According to r²SCAN on r²SCAN+rVV10 geometries, a surface Hf atom (bonded to 3 O and 4 F, and to F of the adsorbate; 2.2 Å below the adsorbate-free surface's top heavy atom) beside intact adsorbed WF6 on fluorinated m-HfO2(-111) slab with 18.3 F atoms per nm² of surface (coverage 0.76 × 10¹⁴ cm⁻²) (remark: the surface is metastable, as it has a lower form; a bond of the surface opens) has a Bader atomic charge q(Hf) in the electronic ground state of 2.72 e and a QTAIM charge of Hf in the presence of the core hole, including the hole's charge of 2.92 e.